| Formula | Symmetry | Case | Method | Density of states N(E) averaged over approximately EF ± 0.4 eV [states/eV per atom] |
|---|---|---|---|---|
| ZrTi6N7 | I4/mmm | Cl-on-N substitution (site 1 of 4), 14.3% Cl | optB88-vdW | 0.469 |
| Zr6FeAs2 | P31m | - | LDA | 0.927 |
| V5Mo4 | I4/mmm | neutral Mo antisite on the vanadium site (next to 4 Mo and 4 V), 27-atom cell | PBEsol | 0.824 |
| SrScP | P4/nmm | S-on-P substitution, 1 in 8 | PBEsol | 0.895 |